Computed values

Task: estimate the r2SCAN+D3(BJ)-ATM+SOC result for tetragonal CaCs₂Cl₂I₂ in I4/mmm, No. 139.
Answer: volume 40 Å³/atom

Q: What does PET-MAD-S 1.6 (machine-learned potential) give for pseudobrookite-type TiAl₂O₅?
A: The volume is 10 Å³/atom.

Task: estimate the DFT-PBEsol result for hexagonal AuV₄C₂S in P6̄m2, No. 187.
Answer: volume 12 Å³/atom

Q: What does DFT-r2SCAN give for orthorhombic Ga₂SeTe₂ in Imm2, No. 44 (under biaxial strain of +1% in the (001) plane)?
A: The volume is 31 Å³/atom.

Task: estimate the DFT-r2SCAN result for rhombohedral Zn₂Mg₂S₃Te in R3m, No. 160.
Answer: volume 23 Å³/atom

Q: What does DFT-HSE06 give for monoclinic In₄NAs₃ in Cm, No. 8?
A: The volume is 25 Å³/atom.

Q: What does N12 give for monoclinic Al₄In₃SbAs₆ in Cm, No. 8?
A: The volume is 25 Å³/atom.

Task: estimate the DFT-r2SCAN result for tetragonal AuIrSr₄ in P4/mmm, No. 123.
Answer: volume 34 Å³/atom